- Pt5Ca in P6/mmm, #191: r2SCAN number of electrons in occupied 5d states per Pt atom 9.0, Pt 5d-band center vs. EF (occupied states) -3.27 eV
- InNiMg3 in C2/m, #12: r2SCAN number of electrons in occupied 3d states per Ni atom 9.1, Ni 3d-band center vs. EF (occupied states) -1.74 eV, number of electrons in occupied 5s states per In atom 1.5, In 5s-band center vs. EF (occupied states) -5.63 eV, number of electrons in occupied 5p states per In atom 3.1, In 5p-band center vs. EF (occupied states) -2.62 eV
- Zr3Co2Si4 in C2/m: r2SCAN number of electrons in occupied 4d states per Zr atom 3.2, Zr 4d-band center vs. EF (occupied states) -2.73 eV, number of electrons in occupied 3d states per Co atom 8.0, Co 3d-band center vs. EF (occupied states) -2.37 eV, number of electrons in occupied 3p states per Si atom 3.0, Si 3p-band center vs. EF (occupied states) -3.90 eV
- Ca2Hf3S8 in C2/m: r2SCAN number of electrons in occupied 5d states per Hf atom 2.6, number of electrons in occupied 3p states per S atom 4.9, S 3p-band center vs. VBM (occupied states) -2.04 eV
- In2AuPt2 in P4/mbm, #127: r2SCAN number of electrons in occupied 5p states per In atom 2.1, In 5p-band center vs. EF (occupied states) -4.01 eV
- ScPSe in P4/nmm: r2SCAN number of electrons in occupied 3d states per Sc atom 1.8, number of electrons in occupied 3p states per P atom 3.5, number of electrons in occupied 4p states per Se atom 4.7, Se 4p-band center vs. EF (occupied states) -2.69 eV
- Sr2Ga2Sn3 in C2/m: r2SCAN number of electrons in occupied 4s states per Ga atom 1.2, Ga 4s-band center vs. EF (occupied states) -6.72 eV, number of electrons in occupied 4p states per Ga atom 2.3, Ga 4p-band center vs. EF (occupied states) -3.51 eV, number of electrons in occupied 5s states per Sn atom 1.5, Sn 5s-band center vs. EF (occupied states) -7.10 eV
- RbSbH2Cl8 in P-1, #2: r2SCAN+rVV10 number of electrons in occupied 4p states per Rb atom 6.0, Rb 4p-band center vs. VBM (occupied states) -8.77 eV, number of electrons in occupied 5s states per Sb atom 1.3, Sb 5s-band center vs. VBM (occupied states) -10.15 eV, number of electrons in occupied 5p states per Sb atom 2.2, number of electrons in occupied 1s states per H atom 0.4
- Ni2Mg2Ge in Immm, #71: r2SCAN number of electrons in occupied 3d states per Ni atom 9.0, Ni 3d-band center vs. EF (occupied states) -1.94 eV, number of electrons in occupied 4s states per Ge atom 1.6, Ge 4s-band center vs. EF (occupied states) -9.29 eV, number of electrons in occupied 4p states per Ge atom 3.6, Ge 4p-band center vs. EF (occupied states) -3.94 eV
- Ga3Y10Te3 in P-62m, #189: r2SCAN number of electrons in occupied 4d states per Y atom 2.1, Y 4d-band center vs. EF (occupied states) -1.84 eV, number of electrons in occupied 4s states per Ga atom 1.2, Ga 4s-band center vs. EF (occupied states) -6.10 eV, number of electrons in occupied 4p states per Ga atom 2.6, Ga 4p-band center vs. EF (occupied states) -1.43 eV
- CuNiCa4 in C2/c, #15: r2SCAN number of electrons in occupied 3d states per Ni atom 9.2, Ni 3d-band center vs. EF (occupied states) -1.53 eV, number of electrons in occupied 3d states per Cu atom 9.9, Cu 3d-band center vs. EF (occupied states) -2.91 eV
- YPSe3S in P-1, #2: r2SCAN+rVV10 number of electrons in occupied 4d states per Y atom 1.7, number of electrons in occupied 3p states per P atom 2.9, number of electrons in occupied 4p states per Se atom 4.5, Se 4p-band center vs. VBM (occupied states) -2.08 eV, number of electrons in occupied 3p states per S atom 4.5, S 3p-band center vs. VBM (occupied states) -2.22 eV
- RhF4 in Cmmm, #65: r2SCAN+rVV10 number of electrons in occupied 4d states per Rh atom 6.7, Rh 4d-band center vs. VBM (occupied states) -3.72 eV, number of electrons in occupied 2p states per F atom 5.4, F 2p-band center vs. VBM (occupied states) -4.28 eV
- Zn5SrBa in Pnma, #62: r2SCAN number of electrons in occupied 5p states per Ba atom 6.0, Ba 5p-band center vs. EF (occupied states) -13.93 eV, number of electrons in occupied 3d states per Zn atom 10, Zn 3d-band center vs. EF (occupied states) -7.32 eV
- BaHI2 in C2/m: r2SCAN+rVV10 number of electrons in occupied 5p states per Ba atom 6.0, Ba 5p-band center vs. VBM (occupied states) -12.14 eV, number of electrons in occupied 1s states per H atom 1.0, H 1s-band center vs. VBM (occupied states) -5.89 eV, number of electrons in occupied 5p states per I atom 5.7, I 5p-band center vs. VBM (occupied states) -0.99 eV
- ZnAg7Ba2 in P-4m2, #115: r2SCAN number of electrons in occupied 5p states per Ba atom 6.0, Ba 5p-band center vs. EF (occupied states) -14.04 eV, number of electrons in occupied 4d states per Ag atom 9.9, Ag 4d-band center vs. EF (occupied states) -4.82 eV, number of electrons in occupied 3d states per Zn atom 10, Zn 3d-band center vs. EF (occupied states) -7.52 eV
- Pb4CmF11 in R3m, #160: r2SCAN number of electrons in occupied 6s states per Pb atom 1.9, Pb 6s-band center vs. VBM (occupied states) -4.53 eV, number of electrons in occupied 6p states per Pb atom 0.7, Pb 6p-band center vs. VBM (occupied states) -3.58 eV, occupation number n_6d per Cm atom 0.9, centre of the filled Cm 6d band with respect to the valence band maximum -3.83 eV
- TiCoKSe3 in P2_1/m, #11: r2SCAN number of electrons in occupied 3p states per K atom 6.0, K 3p-band center vs. VBM (occupied states) -14.61 eV, number of electrons in occupied 3d states per Co atom 7.7, Co 3d-band center vs. VBM (occupied states) -2.42 eV, number of electrons in occupied 3d states per Ti atom 2.7, Ti 3d-band center vs. VBM (occupied states) -2.69 eV
- CsTlY2S4 in P-6m2: r2SCAN+rVV10 number of electrons in occupied 3p states per S atom 4.8, S 3p-band center vs. VBM (occupied states) -2.00 eV
- Au3MoV12 in Pmmm, #47: r2SCAN number of electrons in occupied 3d states per V atom 4.0, V 3d-band center vs. EF (occupied states) -1.54 eV, number of electrons in occupied 4d states per Mo atom 5.4, Mo 4d-band center vs. EF (occupied states) -2.37 eV, number of electrons in occupied 5d states per Au atom 9.4, Au 5d-band center vs. EF (occupied states) -6.03 eV
- UAuCsS3 in Cmcm, #63: r2SCAN+rVV10 number of electrons in occupied 5p states per Cs atom 6.0, Cs 5p-band center vs. VBM (occupied states) -8.78 eV, number of electrons in occupied 5d states per Au atom 9.5, Au 5d-band center vs. VBM (occupied states) -4.34 eV, number of electrons in occupied 6d states per U atom 2.4, number of electrons in occupied 5f states per U atom 2.9
- HgNa4Br4 in I4/m, #87: r2SCAN+rVV10 number of electrons in occupied 5d states per Hg atom 10, Hg 5d-band center vs. VBM (occupied states) -4.14 eV, number of electrons in occupied 4p states per Br atom 5.8, Br 4p-band center vs. VBM (occupied states) -0.96 eV
- C26H18Br2N2Ni in P-1, #2: r2SCAN+rVV10 number of electrons in occupied 2p states per C atom 2.8, C 2p-band center vs. VBM (occupied states) -4.67 eV, number of electrons in occupied 4p states per Br atom 5.4, Br 4p-band center vs. VBM (occupied states) -1.66 eV
- ReInBa4O8 in Cmmm, #65: r2SCAN number of electrons in occupied 5p states per Ba atom 5.9, Ba 5p-band center vs. VBM (occupied states) -12.83 eV, number of electrons in occupied 5s states per In atom 0.5, In 5s-band center vs. VBM (occupied states) -7.04 eV, number of electrons in occupied 5p states per In atom 0.7, In 5p-band center vs. VBM (occupied states) -5.07 eV
- Al3Ga6Zn2 in R-3m, #166: r2SCAN number of electrons in occupied 3d states per Zn atom 10, Zn 3d-band center vs. EF (occupied states) -7.89 eV, number of electrons in occupied 4s states per Ga atom 1.2, Ga 4s-band center vs. EF (occupied states) -5.81 eV, number of electrons in occupied 4p states per Ga atom 2.2, Ga 4p-band center vs. EF (occupied states) -4.36 eV
- KPO3NH3 in P2_1/c, #14: r2SCAN number of electrons in occupied 3p states per K atom 6.0, K 3p-band center vs. VBM (occupied states) -10.99 eV, number of electrons in occupied 3p states per P atom 1.2, P 3p-band center vs. VBM (occupied states) -4.65 eV, number of electrons in occupied 2p states per O atom 5.1, O 2p-band center vs. VBM (occupied states) -1.99 eV
- Nb3Mo2Pd in P4/mmm: r2SCAN number of electrons in occupied 4d states per Nb atom 4.1, Nb 4d-band center vs. EF (occupied states) -2.43 eV, number of electrons in occupied 4d states per Mo atom 5.3, Mo 4d-band center vs. EF (occupied states) -2.22 eV, number of electrons in occupied 4d states per Pd atom 9.1, Pd 4d-band center vs. EF (occupied states) -4.00 eV
- RbAtCl4 in I4/mcm, #140: r2SCAN+rVV10 number of electrons in occupied 4p states per Rb atom 6.0, Rb 4p-band center vs. VBM (occupied states) -8.82 eV, number of electrons in occupied 6p states per At atom 3.8, number of electrons in occupied 3p states per Cl atom 5.5, Cl 3p-band center vs. VBM (occupied states) -1.78 eV
- GaVIr2 in P4/mmm, #123: r2SCAN number of electrons in occupied 4p states per Ga atom 2.3, Ga 4p-band center vs. EF (occupied states) -5.15 eV
- SrLaIn6 in Pmm2: r2SCAN number of electrons in occupied 5d states per La atom 2.3, La 5d-band center vs. EF (occupied states) -1.96 eV, number of electrons in occupied 4f states per La atom 0.2, La 4f-band center vs. EF (occupied states) -1.10 eV, number of electrons in occupied 5s states per In atom 1.2, In 5s-band center vs. EF (occupied states) -5.25 eV
- TiCr3Na3Se8 in R-3m, #166: r2SCAN number of electrons in occupied 3d states per Cr atom 4.7, Cr 3d-band center vs. VBM (occupied states) -2.28 eV, number of electrons in occupied 3d states per Ti atom 2.5, Ti 3d-band center vs. VBM (occupied states) -2.82 eV, number of electrons in occupied 4p states per Se atom 4.8, Se 4p-band center vs. VBM (occupied states) -2.75 eV
- Np3ThRb3Se8 in C2/m, #12: r2SCAN+rVV10 number of electrons in occupied 5f states per Np atom 4.2, Np 5f-band center vs. VBM (occupied states) -0.65 eV, number of electrons in occupied 4p states per Se atom 4.7, Se 4p-band center vs. VBM (occupied states) -2.81 eV